Calculated properties

Task: estimate the r2SCAN result for CoCu5 [P2/m].
Answer: electronic density of states near the Fermi level (within about 0.2 eV) 0.458 states/eV per atom, spin polarization near EF -41.93 % and maximum spin magnetic moment on a single atom 1.834 μ_B

Task: estimate the MS-B86bl result for trigonal Co₂AuCu₂In [P3m1].
Answer: magnetic moment 0.50 μB per atom

Experimentally, Ni (Fm-3m) has a bulk modulus of 177 GPa (298 K).
Q: What does PET-OMat-S (machine-learned potential) give for Ni [R-3m]?
A: The bulk modulus K is 205 GPa.

Q: What does r2SCAN give for tetragonal Cs₂GeI₄ [I4/mmm]?
A: The cell volume per atom is 47.7 Å³/atom.

Task: estimate the rSCAN result for tetragonal RuPt [P4/mmm] (+2.25% shear strain between [001] and [100]).
Answer: theoretical energy gap 0.00 eV

Q: What does HSE06 give for rhombohedral LiLa₂FeO₆ [R3̄] (+0.75% uniaxial strain along [0001]) (remark: not the ground state)?
A: The average lateral strain is -0.198 %.

Task: estimate the optB86b-vdW result for orthorhombic HfZrLiCuSn₄ [Pmm2].
Answer: formation energy from the elements -0.35 eV/atom

Task: estimate the HSE06 result for tetragonal ZnY₂Pd₃ [P4/mmm] (+2% biaxial strain in the (001) plane, other dimensions held).
Answer: theoretical energy gap 0.00 eV

Q: What does r2SCAN give for orthorhombic Ga₂BiSb [Pmm2]?
A: The energy relative to the P4̄m2 ordering with 17% unlike pairs is 1.055 meV/atom.

Q: What does r2SCAN give for monoclinic Hf₂TiWNi₂Si₆ [Cm] (remark: doubtful: the average over energy may be far from the value at the Fermi level itself, and can even change the other way)?
A: The electronic density of states near the Fermi level (within about 0.4 eV) is 0.523 states/eV per atom.

Task: estimate the HLE17 result for In2Al6P5As3 [P3m1].
Answer: harmonic mean of the directional hole effective masses 0.359 mₑ

Task: estimate the r2SCAN result for triclinic ordered Ta₀.₂₅Nb₀.₇₅P₂ [P1].
Answer: formation energy from the elements -0.76 eV/atom

Q: What does LDA (VWN) give for tetragonal Hf₄MnPd₃ [P4/mmm]?
A: The electronic density of states near the Fermi level (within about 0.2 eV) is 0.811 states/eV per atom.

Q: What does PBEsol give for Ti2Mo5Co [Pmmm]?
A: The longitudinal sound velocity vl (polycrystalline) is 6.255 km/s, the speed of sound (shear waves, polycrystal) is 3.172 km/s and the elastic Debye temperature θD is 432.3 K.

Task: estimate the r2SCAN result for tetragonal Ta₂Ru₄NiRh [P4/mmm].
Answer: formation energy from the elements -0.32 eV/atom

Q: What does HSE06 give for orthorhombic MgHfTiO₅ [Cmc2₁] (+2.4% biaxial strain in the (001) plane, other dimensions held)?
A: The theoretical energy gap is 4.78 eV.